S/Cu(111) at a coverage of 1.5 atoms/nm², recoil ejection of CuS from the surface, CuS incl. shared ligands, outward surface-normal recoil of 9.019 eV (one trajectory), 9 Cu-Cu and 2 S-Cu surface bonds, Cu 1.60 Å below the top atom, 0.66 nm² cell, 0 K
functional: r2SCAN molecular dynamics
peak restoring force on the CuS group: 2.93 eV/Å
CuS height relative to its initial position at maximum force: 1.06 angstrom
CuS exit angle relative to the normal as it clears the surface: 8 °
in-plane translational energy of CuS on leaving the surface: 0.02 eV
internal kinetic energy of CuS at the moment of escape: 1.19 eV
kinetic energy of the substrate when the CuS group clears the surface: 0.27 eV